Computed values

## hafnium orthosilicate (space group I41/amd), manganese replacing hafnium (MnHf), charge -2, spin 5/2, about D2d symmetry, nucleus: Si with 4 O at 1.60 to 1.64 Å, 3.61 Å from the atom with the most spin, mean of 4 alike
r2SCAN on HSE06 geometries results
remark: the isotropic part lacks core polarization
²⁹Si a_iso: -2.57 MHz
axial component b of the ²⁹Si hyperfine tensor (A∥ = a + 2b): -0.40 MHz

## monoclinic zirconium oxide, lanthanum–vacancy defect pair (LaZr–VO), ground-state structure at each charge state q
DD-r2SCAN results
remark: not checked against measurements
relaxation volume of the defect with charge -1, electron chemical potential at the VBM: 10.0 Å³
relaxation volume ΔV_rel of the -1 charge state, Fermi energy at the conduction band edge: 9.7 Å³
change in formation energy per unit tensile biaxial strain in the (001) plane for charge state -1 with the Fermi level at the valence band maximum: -190 meV/%
linear coefficient of E_f(ε) for uniaxial stress in the [100] direction, ε > 0 in tension, charge state -1, ε_F at the VBM: -82 meV/%

## aqueous H2O2/NH3 oxidation of the edge Si(OH)F-Si bond on an H-terminated Si10 cage representing Si(100), multi-step oxidation pathway, 3 extra explicit waters, 1 mol L⁻¹ pre-associated etchant
ωB97M-V/C-PCM//B3LYP-D4 results
remark: this method missed its lab check
ΔG_RC relative to isolated reactants (T = 25 °C): 14.0 kJ mol⁻¹
first transition-state free energy with respect to infinitely separated reactants (silicon–oxygen bond formation and hydrogen transfer, 25 °C): 41.4 kJ mol⁻¹
Gibbs free energy of the intermediate (adduct) relative to the separated reactants at 25 °C: 5.9 kJ mol⁻¹
Gibbs free energy of TS2 (Si–O formation, Si–Si and O–O cleavage, H transfer) relative to the separated reactants at 25 °C: 20.3 kJ mol⁻¹
relative Gibbs energy of the post-reaction complex (25 °C, separated reactants as zero): -511.9 kJ mol⁻¹

## the transition state of the gas-phase protolysis Ti(CH3)Cl3 + (CH3)2NNH2 → Ti(CH3N(CH3)NH)Cl3 + CH4, singlet path
ωB97X-D3(BJ) results
absolute value of the imaginary frequency: 1388 1/cm
Ti–H bond length (additional bond between the reactants): 1.99 Å
Mayer bond order of the additional Ti–H bond between the two reactants: 0.17
sum of Hirshfeld charges on the atoms of the first reactant: -0.35 e

## bare zinc-blende ZnS(110), etch step CHF3(g) → CHF2 (on 1 S) + F (on 1 Zn) (CHF3 breaking its C-F bond), 1.22 nm² surface cell
r2SCAN+rVV10 results
remark: not checked against measurements
adsorption energy before reaction (negative if bound): -0.35 eV
reaction energy from the separated reactants to the product: 0.34 eV

## interstitial hydrogen near the HfSiO4/Si(001) heterointerface, 0.2 Å into the amorphous HfSiO4 from interface 2, the lower (001) face of Si against HfSiO4, bonded to 2 Si at charge +1, bonded to 1 Si at charge -1
TASK results
remark: one site in one model; shallow levels aren't counted
stable charge state at the Si VBM: 1 e
thermodynamically stable charge state for E_F at the Si CBM: -1 e

## 4H-silicon carbide (space group P63mc), scandium–oxygen defect pair (Sc(Si)–O(i)), 4H polytype, charge 0, spin 1/2, on the quasi-cubic site of Si, about Cs symmetry, nucleus: C with 3 Si at 1.82 to 1.84 Å and 1 Sc at 2.11 Å, 3.18 Å from the atom with the most spin
r2SCAN on HSE06 geometries results
spin density integrated over the atom's Voronoi cell: 0.030 electrons

## m-hafnium dioxide, tantalum–nitrogen defect pair (Ta(Hf)–N(i)), charge +1, spin 1/2, about C1 symmetry, nucleus: O with 1 N at 1.34 Å, 1 Ta at 2.03 Å and 2 Hf at 2.53 to 2.73 Å, part of the defect, 1.34 Å from the atom with the most spin
HSE results
remark: this charge is never the stable one
integrated p spin density inside the atomic PAW sphere: 0.294 electrons

## HZO (space group Pc), magnesium–vacancy defect pair (MgHf–VO), 2Hf+2Zr-coordinated O site (mean 2.19 Å), net spin polarization 1 μB in the -1 charge state and 0 μB in the -2 charge state, -1 state taken in its metastable configuration
HISS results
remark: the host also self-traps holes; such values missed their lab check
luminescence band width at 0 K for capture of a hole by the defect with charge -2: 0.51 eV

## Si(100)-(2×1), with one OH and one H on each dimer, and every OH on the same side of the row, then modified (OH replaced by Cl: 0.8 per nm²), recoil ejection of SiCl from the surface, kick along the outward normal to the group SiCl as a whole, which has 3 Si-Si bonds to the surface and whose Si lies 2.10 Å below the highest atom, 1.18 nm² cell at 0 K, one trajectory after a recoil of 10.16 eV
r2SCAN molecular dynamics results
pull-back force on SiCl at 112.3 fs: 0.80 eV/Å
pull-back force on SiCl at 146.8 fs: 0.30 eV/Å

## amorphous oxide of Ga and Zn in the atomic ratio 1:5, metal with a share of the trapped electrons at an O vacancy (charge 0)
LAK on r2SCAN geometries results
remark: such values missed their lab check; a learned potential made the glass; some sites include a lasting rearrangement of the glass
site-averaged magnitude of the ⁶⁷Zn NMR quadrupolar coupling C_Q (34 such Zn sites): 23.5 MHz
minimum magnitude of the ⁶⁷Zn quadrupolar coupling constant C_Q over 34 sites where that atom is Zn: 10.0 MHz
maximum absolute nuclear quadrupole coupling constant C_Q of zinc-67 among 34 sites where that atom is zinc: 56.6 MHz
standard deviation (1σ) of the magnitude of the ⁶⁷Zn quadrupolar coupling constant C_Q over 34 Zn sites: 11.5 MHz
size of the quadrupole coupling C_Q of ⁶⁷Zn, mean over the 6 sites where it's bonded to 2 O: 41.3 MHz
size of the quadrupole coupling C_Q of ⁶⁷Zn, mean over the 28 sites where it's bonded to 3 O: 19.7 MHz

## gaseous Ni(CO)2(PH3), name: dicarbonyl(phosphine)nickel
binary-encounter-Bethe (BEB) theory on G0W0 levels//ωB97X-D3(BJ) results
remark: not checked against measurements
total electron-impact ionization cross section at 50 eV: 13.7 Å²
total electron-impact ionization cross section at 70 eV: 15.0 Å²
total electron-impact ionization cross section at 100 eV: 15.3 Å²
total electron-impact ionization cross section at 200 eV: 13.3 Å²
total electron-impact ionization cross section at 500 eV: 8.60 Å²
total electron-impact ionization cross section at 1000 eV: 5.46 Å²

## rutile TiO2 (space group P42/mnm), Os on Ti's site, net spin 3 μB at charge +1 and 2 μB at charge 0
r²SCAN results
remark: depends on the cell's size; from an extrapolated curve; such barriers missed their lab check, and real ones can be far lower
classical electron capture barrier at charge +1 from the configuration coordinate diagram: 0.01 eV
Marcus activation energy for electron capture by the defect in charge state +1: 0.02 eV

## addition channel of the gas-phase OsO4 + BCl3 reaction leading to OsO3(BCl2O)Cl
PW6B95-D3(BJ)//ωB97X-D3(BJ) results
remark: not checked against measurements
enthalpy change from reactants to products at 298 K: 22.3 kJ mol⁻¹

## magnesium-doped zinc blende ZnS, 25 at.% on the cation sublattice, σ = 0, single SQS configuration, Zn36Mg12S48
r2SCAN+rVV10 results
remark: not checked against measurements
unit-cell edge length a: 5.438 Å

## excess Ru atom in non-crystalline MgAl2O4, q = +1, mean over supercells
r²SCAN results
remark: a learned potential made the glass
Bader atomic charge of Ru at the TS of the hop: 0.47 e
total magnetization at the diffusion saddle point: 3 Bohr magnetons
closest-atom distance from Ru in the transition-state configuration for migration: 1.98 Å
elastic strain energy of the glass network at the migration transition state: 2.82 eV

## amorphous oxide of In and Zn in the atomic ratio 1:2, O atom (neighbours Zn at 2.07 Å (which has 4 O), Zn at 2.12 Å (4 O), In at 2.16 Å (5 O), In at 2.20 Å (5 O); 3.0 Å from the defect) at an O vacancy holding one H (charge +1; as H on metal; the missing O was bonded to 1 In and 3 Zn; nearest metals Zn at 1.9 Å, Zn at 2.0 Å, In at 2.3 Å, Zn at 2.6 Å and Zn at 3.4 Å)
HSE06 on r2SCAN geometries results
remark: such values missed their lab check; a learned potential made the glass
¹⁷O C_Q: -3.16 MHz
EFG asymmetry parameter η: 0.42

## zirconium disilicide (space group Cmcm), O atoms dispersed at random in the lattice interstices, 5.9 for every 100 atomic sites of the perfect crystal
GGA-PBEsol results
typical O–O NN distance: 3.76 Å
typical distance d(O–Zr) to the closest Zr atom: 2.11 Å
typical distance d(O–Si) to the closest Si atom: 1.66 Å
typical Zr–Zr NN distance: 3.60 Å
typical distance d(Zr–Si) to the closest Si atom: 2.69 Å
typical Si–Si NN distance: 2.41 Å

## one adsorbed Pd atom on the bare (100) surface of ZrN
transition-state theory on rev-vdW-DF2 with r2SCAN+rVV10's prefactor results
remark: the same calculation in r2SCAN+rVV10 missed its lab check on barriers; the program warned about an electronic state
single-path hopping rate in the most favourable direction at 25 °C: 2.7e+09 s⁻¹
single-path hopping rate in the most favourable direction at 100 °C: 8.8e+09 s⁻¹
single-path hopping rate in the most favourable direction at 250 °C: 3.4e+10 s⁻¹

## aluminum arsenide (space group F-43m), under uniaxial strain perpendicular to (111), in-plane lattice parameters fixed
RPBE results
true stress at 18% tensile strain: 11.6 GPa
true stress at 21% tensile strain: 10.3 GPa

## the aqueous cleavage of the Si-N bond of Si(NH2)2(OH)-N(SiH3)2 (a cluster model of silicon nitride) by OH⁻ with N(CH3)4⁺, 3 further explicit waters, etchant at 1 mol/L, its parts already together, associative path
r2SCAN-D4/SMD//B3LYP-D4 results
remark: this method missed its lab check; the change with temperature is unreliable; ωB97M-V's Si-N barriers are far below those from measured etch rates
log10 of the per-bond transition state theory rate in s⁻¹ at 80 °C with 1 M preformed etchant complex: 3.6

## wurtzite GaN co-doped with Mg (4.17% of cation sites) and Ge (4.17% of cation sites), σ = 0, Ga44Mg2Ge2N48 SQS (one configuration), homogeneous P reversal, wurtzite → h-BN-like → inverted wurtzite
GGA-PBEsol results
remark: the same calculation in r2SCAN+rVV10 missed its lab check; real films switch at far lower fields
intrinsic E_c from the steepest slope of the path (forward): 39.6 MV/cm
intrinsic coercive field for backward switching, from the steepest slope of the energy path: 39.6 MV/cm

## threefold-coordinated C atom (Si_3≡C•) near the interface of SiO2 on polar 4H-SiC faces, 0.8 Å into the 4H-SiC from interface 2, the C face, (000-1), of 4H-SiC against SiO2, total charge +1, reaction: among the atoms of C-H + H in a bond of the channel, a step that breaks C-H and Si-H and forms C-H and C-Si
HISS results
remark: one path at one site in one model; the same calculation in HSE06 missed its lab check
initial-state energy vs. neutral dangling bond plus gaseous H2 plus a hole at E_V of 4H-SiC: -2.30 eV

## S on Si's site near the interface of pseudomorphic Si0.75Ge0.25 on Si(001), d_int = 3.4 Å (in Si, from interface #1)
TASK results
remark: one site in one model; the same calculation in HSE06 missed its lab check
thermodynamic charge transition level ε(+2/+1) referenced to the Si0.75Ge0.25 valence band maximum: 0.04 eV
thermodynamic charge transition level ε(+1/0) referenced to the Si0.75Ge0.25 valence band maximum: 0.59 eV